DFT results

Compound & Space group & Case & Theory & Relative change in volume ΔV/V$_0$ [%] \\
\hline
BaPt$_2$As & #122 & pressure: 1.5 GPa & DFT-r2SCAN & -1.933 \\
RbMgSb & #129 & pressure: 1 GPa & DFT-r2SCAN & -3.902 \\
Zr3TiS8 & R-3m & at 4 GPa & r2SCAN+D3(BJ) & -8.361 \\
Ni$_2$AuSn$_2$ & #156 & pressure: 9 GPa & DFT-r2SCAN & -5.761 \\
BiSeO & I4/mmm & at 2 GPa & DFT-HSE06 & -2.387 \\
BeO & P63/m & at 4.5 GPa & DFT-r2SCAN & -2.397 \\
La2Ge2Se & R-3m & at 6 GPa & DFT-r2SCAN & -7.413 \\
Ti$_2$Co$_3$NiAl$_6$ & #107 & pressure: 1.5 GPa & DFT-r2SCAN & -0.927 \\
chalcopyrite ZnSnN2 & I-42d & at 7.5 GPa & DFT-HSE06 & -4.370 \\
Mg$_2$Cd$_3$S$_5$ & #160 & pressure: 1 GPa & DFT-r2SCAN & -1.592 \\
In$_5$Ga$_2$P$_5$As$_2$ & #160 & pressure: 1 GPa & DFT-HSE06 & -1.390 \\
ZnGePAs & #160 & pressure: 4 GPa & DFT-r2SCAN & -4.944 \\
ZrGeO4 & I41/a & at 15 GPa & DFT-PBEsol & -5.748 \\
CuAu-ordered GaAlN$_2$ & #115 & pressure: 4 GPa & DFT-PBEsol & -1.949 \\
Rh4Ni & I4/m & at 5 GPa & DFT-r2SCAN & -1.757 \\
Pb$_5$Se$_4$Te & #166 & pressure: 6 GPa & DFT-r2SCAN & -9.350 \\
ZrIn$_2$Ga & #139 & pressure: 1.5 GPa & DFT-r2SCAN & -1.551 \\
Ba$_2$NF & #166 & pressure: 6 GPa & DFT-r2SCAN & -8.809 \\
Sc$_2$GaAlN$_4$ & #123 & pressure: 5 GPa & DFT-HSE06 & -2.090 \\
GeSi$_8$C & #160 & pressure: 4 GPa & DFT-r2SCAN & -3.618 \\
HfZrTi$_2$As$_2$ & #107 & pressure: 10 GPa & DFT-r2SCAN & -5.818 \\
hexagonal Na$_3$Sb & - & pressure: 4 GPa & DFT-HSE06 & -12.91 \\
Ga$_2$AlP$_2$As & #119 & pressure: 1 GPa & DFT-r2SCAN & -1.136 \\
AgCd$_2$AlTe$_4$ & #121 & pressure: 1.5 GPa & DFT-r2SCAN & -3.161 \\